DFT results

monoclinic InGaAl2P2As2 (Cm, #8) by PET-OMat-S+D3(BJ) (machine-learned potential) => maximum phonon frequency at Γ (simulation cell) 411.9 cm^-1